Simulation summary

We ran HSE06 on r²SCAN geometries on interstitial Ru in amorphous Zn2SiO4 (charge +2, Fermi level at mid-gap, mean over cells' lowest sites) (remark: not checked against measurements; a learned potential made the glass) and found that its solution energy (atomic Ru reference) is -3.96 eV. When a hydrogen interstitial defect in BN (boron nitride) (F-43m) (charge +1, no free-carrier scattering, 1e20 defects/cm³) is calculated with r²SCAN + T-matrix and Boltzmann transport (remark: this method missed its lab check on dopants that give free carriers; the defect's scattering is probably a little low; rough, as an atom is too loosely held to be harmonic), the phonon thermal conductivity degradation (T = 300 K) is 44 % and the added lattice thermal resistivity Δ(1/κ_L) at 300 K is 0.98 m K/kW. When a Zn atom (neighbours O at 1.97, 1.99, 2.00 and 2.02 Å; nearest metal Zn at 2.80 Å; 4.6 Å from the defect) at an O vacancy (charge +1; the missing O was bonded to 1 Ga and 2 Zn; nearest metals Ga at 1.7 Å, Zn at 1.9 Å, Zn at 2.8 Å, Ga at 3.3 Å and Zn at 3.4 Å) in amorphous 1:1:4 indium-gallium-zinc oxide is calculated with r²SCAN (remark: not checked against measurements; a learned potential made the glass; the isotropic part lacks core polarization; this form is never the stable one in HSE06), the A_iso(⁶⁷Zn) is 5.5 MHz, the ⁶⁷Zn hyperfine principal value (smallest in magnitude) is 5.0 MHz, the intermediate-magnitude principal component of the zinc-67 hyperfine interaction is 5.2 MHz and the largest-magnitude principal component of the zinc-67 hyperfine interaction is 6.1 MHz. When substitutional Sn at a top-layer Si site of the Si-terminated IrSi(011) surface (axes b < a < c) is calculated with r²SCAN+rVV10 on rescaled rev-vdW-DF2 geometries (remark: the same calculation in rev-vdW-DF2 missed its lab check on pure metals), the substitution energy referenced to solid α-Sn and solid Si is 0.31 eV. We ran transition-state theory on ωB97M-V//r²SCAN+rVV10 on tris(dimethylamino)(methyl)silane adsorbed on methylated a-SiO2 (SiOCH model) with 2.8 Si-CH3 and 1.4 OH per nm² (1.45 nm² cell, gas at 10 Pa) (remark: not checked against measurements; one patch of a glass that a learned potential made; the slab may have a lower form) and found that its log10 θ_eq of the intact molecule at 250 °C, neglecting reactions is -6.6. We ran HSE06 ΔSCF on r²SCAN geometries on the complex formed by an oxygen vacancy defect and zinc-site silver in wurtzite zinc oxide (charge -1, atom: O with 3 Zn at 1.93 to 1.94 Å and 1 Ag at 2.36 Å, 2.4 Å from the defect) (remark: such values missed their lab check) and found that its O 1s core-level shift relative to the perfect crystal is -1.12 eV. We ran PBE0-D3(BJ)//ωB97X-D3(BJ) on the gas-phase ion-pair formation e⁻ + Ru(CO)3(PMe3) → Ru(CO)3⁻ + PMe3⁺ + e⁻ (remark: not checked against measurements) and found that its thermochemical threshold E_th(0 K) is 8.00 eV. When perovskite-type SrTiO3 co-doped on the Ti sublattice with 1 Sc and 1 Ta per 4 formula units (lowest arrangement found, stress-free, space group P1, pseudocubic axes a ≤ b ≤ c) is calculated with r²SCAN+rVV10 (remark: not checked against measurements; functionals disagree on how polar it is; its symmetry isn't settled; omits the quantum motion that keeps real SrTiO3 non-polar; includes local shifts around the defects), the mean polar off-centring of titanium along the a axis is 0.062 Å, the average polar displacement of Ti along b is 0.061 Å and the site-averaged Ti polar displacement δ_c is 0.002 Å. We ran PBEsol on wurtzite GaN with Er on 25% of the cation sites (stress-free, one quasi-random Ga36Er12N48 cell) (remark: not checked against measurements) and found that its thickness-extensional coupling factor squared, k_t² is 7.8 %. We ran harmonic transition-state theory on optB88-vdW//rev-vdW-DF2 on cyclo[CH2CH2CH2CH2CH]* + * → cyclo[CH2CH2CH2CHCH]* + H* over W(110) (remark: the same calculation in rev-vdW-DF2 missed its lab check on barriers) and found that its log10(k_1/s⁻¹), forward step, T = 200 °C is 11.8, its log10(k_1/s⁻¹), forward step, T = 300 °C is 12.0, its log10(k_1/s⁻¹), forward step, T = 400 °C is 12.2 and its 300 °C reverse rate constant per site at unit coverages, log10(k/s⁻¹) is 5.1. When pseudomorphic W/θ-TaN(0001) with a clean, Ta-terminated substrate is calculated with RPBE (remark: the same calculation in r2SCAN+rVV10 missed its lab check on wetting), the ΔE_f (ML 1) per atom vs. unstrained bulk metal, negative for wetting is 0.33 eV, the film growth energy per atom for monolayer 2, referenced to the relaxed bulk metal is 0.24 eV, the film growth energy per atom for monolayer 3, referenced to the relaxed bulk metal is 0.32 eV, the energy per unit area to cover the bare substrate with one monolayer taken from the bulk metal is 0.70 J m-2 and the binding energy per atom of the first monolayer relative to free atoms (positive = bound) is 7.33 eV. When the 12 O atoms (those within 4 Å of the defect) at an O vacancy (charge +2; the missing O was bonded to 1 In and 2 Ga; nearest metals Ga at 2.0 Å, Ga at 2.1 Å, In at 2.2 Å, Ga at 3.2 Å and In at 3.2 Å) in amorphous indium-gallium oxide (3:1 In:Ga) is calculated with r²SCAN (remark: not checked against measurements; a learned potential made the glass; without the cell's charged background, about 0.2 eV higher per unit of positive charge), the average defect-induced change in the initial-state O 1s binding energy of the same atoms is 0.15 eV. We ran r²SCAN ΔSCF on an In atom (neighbours O at 2.14, 2.14, 2.24, 2.27, 2.32 and 2.56 Å; nearest metal Ga at 3.10 Å; 1.98 Å from the defect) at an O vacancy (charge +2; the missing O was bonded to 1 In and 2 Ga; nearest metals In at 2.0 Å, Ga at 2.6 Å, Ga at 2.7 Å, Zn at 3.1 Å and Zn at 3.3 Å) in amorphous In-Ga-Zn oxide (In:Ga:Zn = 2:1:1) (remark: not checked against measurements; a learned potential made the glass; without the cell's charged background, about 0.2 eV higher per unit of positive charge) and found that its ΔBE(In 3d) relative to the In mean in the defect-free film is 0.66 eV. When layered hexagonal (held flat) ZnO with Mg on 25% of the cation sites, with the dopants confined to every second basal plane (stress-free, Zn36Mg12O48 cell) is calculated with LDA (remark: not checked against measurements), the total energy relative to the wurtzite structure is 67.9 meV per formula unit. We ran HSE06 ΔSCF on r²SCAN+rVV10 geometries on a C atom (bonded to H, 2 C and Mg; one of 4 alike) of intact adsorbed MgCp2 on bare AlN(10-10) (coverage 1.08 per nm²) (remark: not checked against measurements; partly dissociated, with a bond stretched by over 18%) and found that its C 1s core-level shift (CLS) referenced to the C atom with H, 2 C and Mg neighbors in an isolated MgCp2 molecule is -0.12 eV. When the complex formed by a hydrogen interstitial defect and a carbon interstitial in diamond (carbon) (charge 0, spin 1/2, about Cs symmetry, nucleus: C with 4 C at 1.41 to 1.58 Å, 1.41 Å from the atom with the most spin) is calculated with r²SCAN on HSE06 geometries, the spin density integrated over the atom's Voronoi cell is -0.007 electrons.